1. thallium cyanamide [P$\bar{3}$m1, No. 164]: r²SCAN+rVV10 mass density 7.25 g/cm³, cohesive energy 4.31 eV atom⁻¹
2. KNaMgSi2O6 [Fmm2]: the learned potential PET-MAD, at its own relaxed structure and not DFT's volume after relaxation with a machine learning potential 18.31 A^3/atom, MLIP formation energy (MLIP-relaxed structures) -2.779 eV atom⁻¹, machine-learned force field energy above the hull of competing phases at MLFF-optimised geometries 31 meV atom⁻¹
3. MoV$_{2}$O$_{8}$ [Pmmn, No. 59]: a learned potential, harmonic, on a structure that the potential relaxed and DFT didn't lowest Γ-point optical phonon frequency from a machine-learned potential (negative if imaginary) -237 1/cm, MLIP highest zone-center phonon frequency without the non-analytical correction 1002 1/cm, lowest cell-doubling zone-boundary phonon frequency (MLIP, imaginary modes shown as negative) -238 1/cm, MLIP minimum phonon frequency ω$_{min}$ (negative if imaginary, otherwise 0) -238 1/cm, maximum phonon frequency (machine-learning potential) 1061 1/cm
4. UCuBa$_{2}$O$_{6}$ [I4/m, No. 87]: r²SCAN+U formation energy -2.8 eV atom⁻¹
5. Fe$_{3}$MnGd$_{2}$ [R$\bar{3}$m, No. 166]: r2SCAN volume 17 A^3/atom
6. CsCrI3 [Pnnm]: r²SCAN+rVV10 net magnetization 0.0 μ_B/atom
7. Pd$_{3}$CaSi$_{2}$ [Imma, No. 74]: r2SCAN volume 17 A^3/atom
8. AlOs$_{2}$Ta$_{3}$Li$_{2}$ [I$\bar{4}$2d, No. 122], no spin: PBE mass density 12.99 g/cm³, cohesive energy 6.24 eV atom⁻¹, DOS(E$_{F}$) 0.21 per eV per atom